Simulation summary

formula & symmetry & case & method & remark & result \\
\hline
MnIrO4 & Cmmm & temperature: 300 & r2SCAN meta-GGA & without scattering by electrons or spins; metallic, and in good metals electrons carry most of the heat; the lattice part leaves out scattering by electrons, so may be too high & lattice contribution to the thermal conductivity at 300 K, maximized over direction (Boltzmann equation, r2SCAN functional) 61.00 W/m-K; lattice contribution to the thermal conductivity at 300 K (directional average, single isotope per element, r2SCAN + BTE) 41.21 W/m-K; κph,a (300 K, r2SCAN BTE) 28.17 W/m-K; component of the lattice thermal conductivity tensor along b at 300 K (DFT-r2SCAN, BTE) 33.55 W/m-K; lattice thermal conductivity κL in the c direction at 300 K from the phonon BTE with the r2SCAN functional 61.00 W/m-K \\
GeS & Cmcm & - & r²SCAN+D4 & - & lattice contribution to the thermal conductivity at 300 K, maximized over direction (Boltzmann equation, r2SCAN functional) 14.54 W/m-K; ΔκL/κL from natural to isotopically pure composition (r2SCAN+vdW, 300 K) 4.25 % \\
CsV3O8 & P21/m & - & r²SCAN+rVV10 & - & lattice contribution to the thermal conductivity at 300 K, maximized over direction (Boltzmann equation, r2SCAN functional) 2.65 W/m-K \\
GaAlTe3 & Cc & - & r2SCAN meta-GGA & - & lattice contribution to the thermal conductivity at 300 K, maximized over direction (Boltzmann equation, r2SCAN functional) 4.95 W/m-K; relative increase in r²SCAN κ_lat at T = 300 K on removing phonon-isotope scattering 1.93 % \\
Cu2CdSnSeS3 & Cm & - & r2SCAN meta-GGA & - & lattice contribution to the thermal conductivity at 300 K, maximized over direction (Boltzmann equation, r2SCAN functional) 5.68 W/m-K \\
Li2HgSiTe4 & I-42m & - & r2SCAN meta-GGA & - & lattice contribution to the thermal conductivity at 300 K, maximized over direction (Boltzmann equation, r2SCAN functional) 1.71 W/m-K; relative increase in r²SCAN κ_lat at T = 300 K on removing phonon-isotope scattering 1.1 % \\
Mo2SeS3 & P3m1 & - & r²SCAN+rVV10 & - & lattice contribution to the thermal conductivity at 300 K, maximized over direction (Boltzmann equation, r2SCAN functional) 82.01 W/m-K \\
Tb2PbTe & R-3m & temperature: 300 & r2SCAN meta-GGA & without scattering by electrons; metallic, and in good metals electrons carry most of the heat; the lattice part leaves out scattering by electrons, so may be too high & lattice contribution to the thermal conductivity at 300 K, maximized over direction (Boltzmann equation, r2SCAN functional) 10.12 W/m-K; lattice contribution to the thermal conductivity at 300 K (directional average, single isotope per element, r2SCAN + BTE) 10.02 W/m-K; κph,a (300 K, r2SCAN BTE) 10.12 W/m-K; component of the lattice thermal conductivity tensor along b at 300 K (DFT-r2SCAN, BTE) 10.12 W/m-K; lattice thermal conductivity κL in the c direction at 300 K from the phonon BTE with the r2SCAN functional 9.35 W/m-K \\
CsLuCdTe3 & Cmcm & - & r2SCAN meta-GGA & - & lattice contribution to the thermal conductivity at 300 K, maximized over direction (Boltzmann equation, r2SCAN functional) 1.34 W/m-K \\
ZnGeAsP & Cc & temperature: 300 & r2SCAN meta-GGA & - & lattice contribution to the thermal conductivity at 300 K, maximized over direction (Boltzmann equation, r2SCAN functional) 23.53 W/m-K; lattice contribution to the thermal conductivity at 300 K (directional average, single isotope per element, r2SCAN + BTE) 23.20 W/m-K; proportion of the scattering of heat-conducting phonons due to four-phonon processes at 300 K with the r²SCAN meta-GGA 7 %; mean free path above which phonons carry half of the heat at 300 K (Boltzmann transport, r²SCAN) 247.7 nm; κph,a (300 K, r2SCAN BTE) 22.46 W/m-K; component of the lattice thermal conductivity tensor along b at 300 K (DFT-r2SCAN, BTE) 20.89 W/m-K \\
CuMg2InS4 & Pmn21 & temperature: 300, grain: 20 & r²SCAN+rVV10 & - & lattice contribution to the thermal conductivity at 300 K, maximized over direction (Boltzmann equation, r2SCAN functional) 7.04 W/m-K; lattice contribution to the thermal conductivity at 300 K (directional average, single isotope per element, r2SCAN + BTE) 6.38 W/m-K; four-phonon (4ph) share of scattering among the phonons responsible for heat transport at 300 K from the Peierls–Boltzmann equation in r2SCAN 14.6 %; mean free path above which phonons carry half of the heat at 300 K (Boltzmann transport, r²SCAN) 131.5 nm; κph,a (300 K, r2SCAN BTE) 7.04 W/m-K; component of the lattice thermal conductivity tensor along b at 300 K (DFT-r2SCAN, BTE) 5.42 W/m-K \\
CuZn2GaTe4 & I-42m & - & r²SCAN+rVV10 & - & lattice contribution to the thermal conductivity at 300 K, maximized over direction (Boltzmann equation, r2SCAN functional) 13.11 W/m-K \\